an O vacancy with added S near the interface of amorphous HfO2 on amorphous In2O3, 6.5 Å into the amorphous In2O3 from interface 1 / HISS (remark: one site in one model; shallow levels aren't counted; includes a wider rearrangement of the stack; a more oxidized form may be more stable) / equilibrium charge state for EF = E_VBM of a-In2O3 3 e / most stable charge state when EF lies at the CBM of a-In2O3 0.00 e